First-principles data

Mo(110), with half a layer of O in threefold hollows (2×1), surface Mo atom (bonded to O and 10 Mo, and to S of the adsorbate; 1.1 Å below the adsorbate-free surface's top heavy atom) beside reacted EtSH (split into C2H5S (on Mo) and H (on Mo)), coverage 0.89 per nm² by r2SCAN on r2SCAN+rVV10 geometries (remark: other products may be lower) → ground-state partial charge on Mo from Bader analysis 0.54 e, QTAIM charge of Mo in the presence of the core hole, including the hole's charge 0.09 e